DFT results

According to r2SCAN+rVV10 with HSE06 band edges, P-3m1 SnS2(0001) on C2/c GdNbO4(110) (remark: 4f levels left out) has a valence band offset ΔEv (positive if lower in GdNbO4) of -0.907 eV and a conduction band offset ΔEc (positive if lower in GdNbO4) of -3.81 eV.
According to r2SCAN+rVV10 with HSE06 band edges, the rock-salt lithium iodide (100)/tetragonal strontium disulfide (001) heterojunction has a valence band offset ΔEv (positive if lower in SrS2) of 0.445 eV and a conduction band offset ΔEc (positive if lower in SrS2) of 3.03 eV.
At the r2SCAN with HSE06 band edges level, a ruthenium/a-Al2O3 gate stack (remark: a learned potential made the glass; doubtful) shows a Schottky barrier height for holes of 3.82 eV.
According to r2SCAN+rVV10 with HSE06 band edges, the rock-salt sodium iodide (110)/tin selenide (100) [Pnma] heterojunction has a valence band offset ΔEv (positive if lower in SnSe) of -1.29 eV and a conduction band offset ΔEc (positive if lower in SnSe) of 2.20 eV.
At the r2SCAN+rVV10 with HSE06 band edges level, the rock-salt sodium iodide (100)/sillenite Bi12GeO20(100) heterojunction shows a valence band offset ΔEv (positive if lower in Bi12GeO20) of 1.02 eV and a conduction band offset ΔEc (positive if lower in Bi12GeO20) of 2.12 eV.
At the r2SCAN+rVV10 with HSE06 band edges level, the benitoite-type BaTiSi3O9(0001)/hexagonal molybdenum disulfide (0001) heterojunction shows a valence band offset ΔEv (positive if lower in MoS2) of -2.28 eV and a conduction band offset ΔEc (positive if lower in MoS2) of 1.34 eV.
According to r2SCAN+rVV10, monoclinic zirconium trisulfide (001)/α-Li3N(10-10) has a work of separation W_sep of 0.524 J m-2, a shortest film–substrate distance of 2.49 Å and an interfacial dipole of 2.07 eV.
At the HSE06 + SOC level, the InGaAs (In content 31.25%)/InAlP (In content 62.5%) heterojunction (substrate: In0.25Al0.75As(001)) shows a valence band offset ΔEv (positive if lower in In0.625Al0.375P) of 0.643 eV and a calculated Eg(In0.3125Ga0.6875As) of 0.801 eV.
According to r2SCAN+rVV10 with HSE06 band edges, the tetragonal mercuric iodide (001)/orthorhombic GeAsSe(001) heterojunction has a valence band offset ΔEv (positive if lower in GeAsSe) of -0.143 eV and a conduction band offset ΔEc (positive if lower in GeAsSe) of -0.651 eV.
According to r2SCAN+rVV10, perovskite calcium stannate (001)/orthorhombic BaSiN2(010) has a work of separation W_sep of 0.682 J m-2, a shortest film–substrate distance of 2.74 Å and an interfacial dipole of 2.03 eV.
According to HSE06 + SOC, the germanium/Zn0.5Mg0.5S0.5Se0.5 heterojunction (substrate: GaAs(110)) (remark: this method failed a lab check: barrier for electrons) has a conduction band offset ΔEc (positive if lower in Ge) of 0.221 eV.
At the r2SCAN+rVV10 with HSE06 band edges level, 1L-tungsten sulfoselenide/1L-PtTeS (remark: this method failed a lab check: barrier for holes) shows a valence band offset ΔEv (positive if lower in WSeS) of -0.518 eV.